formula, space group, case, theory, remark, effective mass of electrons [m0]
Ge₈S₂Se₅Te, Pm, +2% uniaxial strain along [100], LDA, -, 0.25
ordered MoS₁.₅Se₀.₅, P2₁/m, "+1.5% uniaxial strain along [010], other dimensions held", PBE+D3(BJ), doubtful, 0.90
Ge2SbBiS5, P3m1, -, rev-vdW-DF2, -, 0.23
monoclinic NaOH, -, "+2.25% biaxial strain in the (010) plane, other dimensions held", r2SCAN, -, 0.49
Mg₂SnSiO₆, R3, -, PBEsol, -, 0.37
GeZn₅O₆, P3m1, -, PBE, -, 0.20
Ga₅AlSb₆, P3m1, at 3 GPa, PBE, doubtful: the gap is so narrow that the bands may be inverted, 0.02
ordered In₀.₅Al₁.₅O₃, R3, -, PBEsol, -, 0.36
alpha-SnCN₂H₅I₃, Amm2, +1.5% uniaxial strain along [010], PBEsol+D3(BJ), -, 0.21
InScF6, P-3m1, on the lattice of YScF6, PBEsol, -, 0.58
BaSr₂TiMoO₈, R3m, -, PBEsol, doubtful, 3.40
Na3Li3Sb2, P3m1, -, r2SCAN, -, 0.37
Cs₂Li₂SiO₄, P-1, -1.2% biaxial strain in the (100) plane, PBE, -, 0.46
Ca₅OSe₄, I4/mmm, -, PBEsol, -, 0.45
ordered Hf₀.₅Zr₀.₅S₂, -, "sheet, +2% uniaxial strain in its plane, at right angles to a shortest lattice vector", PBE, doubtful, 0.46
ordered WS₁.₇₅Te₀.₂₅, Cm, +1.6% uniaxial strain along [100], PBE+D3(BJ), -, 0.62